Calculated properties

compound	symmetry	theory	result
Hg4SnSe5	R-3m	r2SCAN	calculated band gap 0.0 eV
Ti3S4Te2	P-3m1	HSE06	calculated band gap 0.0 eV
α-quartz GeO2	-	HLE17	electron effective mass m* 0.52 m₀
MgVI4	P2/m	r²SCAN+D3(BJ)	heat of formation -1.3 eV per atom